We ran DFT (r2SCAN) on monoclinic Ba1 O4 Rb2 Th1 (space group P2/m, #10) and found that its mean electron mass is 0.60 electron masses. When tetragonal Fe1 La2 N1 Pd1 (space group P4/mmm, #123) is calculated with DFT (r2SCAN), the bulk modulus is 94 GPa. When monoclinic C7H5N4Tl (space group C2/c, #15) is calculated with r2SCAN+rVV10, the bulk over shear modulus is 3.86, the longitudinal sound speed is 2.74 km/s, the transverse sound speed is 1.20 km/s, the mean sound speed is 1.36 km/s, the Debye temperature is 181 K and the minimum lattice thermal conductivity is 0.57 W/(m K). We ran DFT (r2SCAN) on tetragonal Ga2 Pd4 Y1 (space group P4_2/mnm, #136) and found that its absorption of a small sphere in water (400 to 700 nm) is 19 μm²/μm³ and its absorption of a small sphere in water (700 to 1350 nm) is 5.1 μm²/μm³.